Calculated properties

r2SCAN gives Na3TmSi2O7 (space group P63) a nearest-neighbour Si–O distance of 1.61 Å, a nearest-neighbour Tm–O distance of 2.20 Å and a nearest-neighbour Na–O distance of 2.26 Å.
r2SCAN gives LaMg9Ga3 (space group C2/m, No. 12) a nearest-neighbour Mg–Ga distance of 2.84 Å, a shortest Mg–Mg distance of 2.93 Å and a nearest-neighbour La–Mg distance of 3.48 Å.
r2SCAN gives Mn4Co8GeSi3 (space group R-3m, No. 166) a nearest-neighbour Mn–Co distance of 2.40 Å, a nearest-neighbour Co–Si distance of 2.41 Å and a nearest-neighbour Co–Ge distance of 2.44 Å.
r2SCAN gives BaPdZn3 (space group Pm-3m, No. 221) a nearest-neighbour Pd–Zn distance of 2.45 Å and a nearest-neighbour Ba–Zn distance of 3.46 Å.